Calculated properties

Q: What does HSE06 give for Sr2AgBi [P4/mmm, No. 123] (started as P4/mmm (form 2)) (remark: doubtful: it includes the strain energy of another functional's geometry)?
A: The energy per atom referenced to form 1 in space group P4/mmm is -71.99 meV/atom.

Q: What does RPA@r2SCAN give for strontium aluminum tantalate (Sr2AlTaO6) [P4/mmm, No. 123] (started as P4/mmm (form 2))?
A: The energy per atom referenced to form 1 in space group P4/mmm is 14.76 meV/atom.